compound, space group, system, theory, remark, result
monoclinic Fe2Pd8Al(001) slab, C2/m, 11.6 Å film, PBEsol, -, computed band gap 0.0 eV
cubic Nb3Ni, Pm-3n, "point defect Fe_Ni, 1 in 8", r2SCAN-L, doubtful: it includes the strain energy of another functional's geometry, substitution energy 0.3 eV
orthorhombic PuI3, Cmcm, "two-dimensional crystal, 2 layers", rVV10, -, cleavage energy 0.3 J/m2
tetragonal ZrAu(101) slab, P4/mmm, 9.8 Å film, LDA+SOC, -, density of states within about 0.2 eV of the Fermi level 1.216 states/eV per atom
tetragonal Y2IrNi3As4, P-4m2, "point defect Pb_As (site 1 of 3), 1 in 16", LDA, doubtful: it includes the strain energy of another functional's geometry, substitution energy 1.9 eV
triclinic CaSi2O5, P-1, "vanadium-on-Si substitution (site 5 of 5), 1 in 8", r2SCAN+rVV10, -, net spin moment of the cell 1 μB; largest spin moment on one atom 0.771 μB
Ba2SrTeO6, R-3, "Y substituting for Ba, 1 in 8", HSE06, doubtful: it includes the strain energy of another functional's geometry, substitution energy 1.2 eV
monoclinic BiSbSe3, Cm, -, N12-SX, doubtful: it includes the strain energy of another functional's geometry, energy of mixing from Bi2Se3 and Sb2Se3 in the P-3m1 structure -2.747 meV/atom